{"formula": "NiAgZn4(1 0 0) slab", "sg": "C2/m, no. 12", "case": "slab thickness = 17.2 Å", "xc": "DFT (PBEsol)", "remark": "doubtful", "density of states N(E) averaged over approximately E_F ± 0.2 eV [states/eV per atom]": 0.292}
{"formula": "Mg2Ir3Zn3", "sg": "Amm2, no. 38", "xc": "SCAN+rVV10", "density of states N(E) averaged over approximately E_F ± 0.2 eV [states/eV per atom]": 0.487}
{"formula": "Ti2Ta", "case": "film, in (10-11) orientation,, t ≈ 9 Å, outermost Ti atoms replaced with Hf", "xc": "WC", "density of states N(E) averaged over approximately E_F ± 0.2 eV [states/eV per atom]": 1.493}
{"formula": "V7Ru", "sg": "I4/mmm", "case": "(100) surface, 4.2 Å film", "xc": "vdW-DF2", "density of states N(E) averaged over approximately E_F ± 0.2 eV [states/eV per atom]": 1.690}
{"formula": "Ba2IrO3", "sg": "Immm, no. 71", "xc": "r²SCAN+D3(BJ)", "density of states N(E) averaged over approximately E_F ± 0.2 eV [states/eV per atom]": 0.266}
{"formula": "SrMnPdAs2", "sg": "I-4m2, no. 119", "xc": "optB86b-vdW", "density of states N(E) averaged over approximately E_F ± 0.2 eV [states/eV per atom]": 0.546, "degree of spin polarisation around E_F [%]": 14.53, "largest on-site spin moment [μB]": 3.231}
{"formula": "Cu3Ge(1 0 0) slab", "sg": "I4/mmm, no. 139", "case": "slab thickness = 3.7 Å", "xc": "hybrid DFT (HSE06)", "density of states N(E) averaged over approximately E_F ± 0.2 eV [states/eV per atom]": 0.265}
{"formula": "BaZnIn4(1 1 0) slab", "sg": "Cmcm, no. 63", "case": "slab thickness = 13.5 Å", "xc": "hybrid DFT (HSE06)", "density of states N(E) averaged over approximately E_F ± 0.2 eV [states/eV per atom]": 0.340}
{"formula": "Sr2CuSi(11-20) slab", "sg": "R3m, no. 160", "case": "slab thickness = 10.4 Å", "xc": "DFT (r2SCAN)", "density of states N(E) averaged over approximately E_F ± 0.2 eV [states/eV per atom]": 0.628}
{"formula": "RuIr4", "sg": "I4/m, no. 87", "xc": "r²SCAN+SOC", "density of states N(E) averaged over approximately E_F ± 0.2 eV [states/eV per atom]": 0.856}
{"formula": "Heusler MnCu2In(1 1 0) slab", "case": "slab thickness = 8.6 Å", "xc": "DFT (PBEsol)", "density of states N(E) averaged over approximately E_F ± 0.2 eV [states/eV per atom]": 0.489, "largest on-site spin moment [μB]": 3.949}
{"formula": "Pt5Al(1 0 0) slab", "sg": "C2/m, no. 12", "case": "slab thickness = 22.9 Å", "xc": "rev-vdW-DF2", "density of states N(E) averaged over approximately E_F ± 0.2 eV [states/eV per atom]": 0.828}
{"formula": "Mg2Y3Au2AgIn", "sg": "Amm2", "case": "(110) surface, 7.7 Å film", "xc": "DFT (PBEsol)", "density of states N(E) averaged over approximately E_F ± 0.2 eV [states/eV per atom]": 0.797}
{"formula": "Ir2Co2NiAl5(1 1 0) slab", "sg": "P2/m, no. 10", "case": "slab thickness = 10.6 Å", "xc": "DFT (r2SCAN)", "density of states N(E) averaged over approximately E_F ± 0.2 eV [states/eV per atom]": 0.518}
{"formula": "VMo3", "sg": "Fm-3m", "case": "(110) surface, 8.7 Å film", "xc": "HISS", "remark": "doubtful", "density of states N(E) averaged over approximately E_F ± 0.2 eV [states/eV per atom]": 0.497}
{"formula": "PtNi2Cu3(11-20) slab", "sg": "P3m1, no. 156", "case": "slab thickness = 7.8 Å", "xc": "DFT (PBEsol)", "density of states N(E) averaged over approximately E_F ± 0.2 eV [states/eV per atom]": 1.038, "degree of spin polarisation around E_F [%]": -46.48, "largest on-site spin moment [μB]": 0.680}
{"formula": "Ag4Cu3", "sg": "I4mm, no. 107", "xc": "r²SCAN+SOC", "density of states N(E) averaged over approximately E_F ± 0.2 eV [states/eV per atom]": 0.270}
{"formula": "Ti2VMoC4(11-20) slab", "sg": "R3m, no. 160", "case": "slab thickness = 6.0 Å", "xc": "hybrid DFT (HSE06)", "density of states N(E) averaged over approximately E_F ± 0.2 eV [states/eV per atom]": 0.285}
{"formula": "MoIr2Al(1 1 0) slab", "sg": "P4/mmm, no. 123", "case": "slab thickness = 6.0 Å", "xc": "DFT (PBEsol)", "density of states N(E) averaged over approximately E_F ± 0.2 eV [states/eV per atom]": 0.962}
{"formula": "Ta2SnSe4", "sg": "Imm2, no. 44", "xc": "hybrid DFT (HSE06)", "density of states N(E) averaged over approximately E_F ± 0.2 eV [states/eV per atom]": 0.303}
{"formula": "Pd2GeSi", "sg": "P4mm, no. 99", "xc": "HISS", "density of states N(E) averaged over approximately E_F ± 0.2 eV [states/eV per atom]": 0.202, "avg. Fermi velocity v_F [10⁵ m/s]": 9.138}
{"formula": "MgRuGa", "sg": "Amm2", "case": "(100) surface, 10.5 Å film", "xc": "mBEEF", "density of states N(E) averaged over approximately E_F ± 0.2 eV [states/eV per atom]": 0.504}
{"formula": "SnSeTe(0 1 0) slab", "sg": "Pnma, no. 62", "case": "slab thickness = 4.0 Å", "xc": "DFT (PBEsol)", "remark": "doubtful", "density of states N(E) averaged over approximately E_F ± 0.2 eV [states/eV per atom]": 0.843}
{"formula": "ZrTiC2", "sg": "R-3m, no. 166", "xc": "hybrid DFT (HSE06)", "density of states N(E) averaged over approximately E_F ± 0.2 eV [states/eV per atom]": 0.105}